HSE gives CaIrPd (space group Imma) a formation energy of -0.57 eV per atom. PET-MAD-S 1.6+D3(BJ) (machine-learned potential) gives ordered SrTe0.25Se0.75 (space group Imma) a volume of 31.9 Å³ per atom. HISS predicts that KSbF6 (space group R-3) (at the lattice parameters of KUF6) has a calculated band gap of 9.01 eV. BEEF-vdW predicts that Sr2Ca2Sb2S (space group I4/mmm) has a mean electron effective mass of 0.28 electron masses. LMBJ gives ordered Si0.5Sn0.5 (space group I-4) a mean electron effective mass of 0.16 electron masses. GGA-PBEsol predicts that KAuCl4 (space group C2/c) has a hole mass (harmonic mean over directions) of 2.296 m_e. mTASK gives ZrNbI6 (space group P-31m) (remark: doubtful: a missing or small moment may come from starting with too little spin, or none) a calculated band gap of 0.00 eV. HSE06+D3(BJ) predicts that C16H11IO (space group P1) has a calculated band gap of 2.92 eV. GGA-PBEsol predicts that TiRhCoGa (space group F-43m) (remark: not the ground state) has a net magnetic moment of 0.22 μB per atom. HSE predicts that Mn6CO2 (space group P-31m) (at 10 GPa) has a net magnetic moment of 2.89 μB per atom. r²SCAN gives TiWO5 (space group Pmc2_1) (+1.5% axial strain in the [100] direction) a mean electron effective mass of 1.09 electron masses. r2SCAN+rVV10 gives CoI3 (space group C2/m) (-1.6% uniaxial strain along [010]) a calculated band gap of 0.84 eV.